Crystal  Space group  Theory  Room-temperature resistivity [μΩ-cm]
MgIr₄Al₃  Im3̄m  DFT (PBEsol)  1.7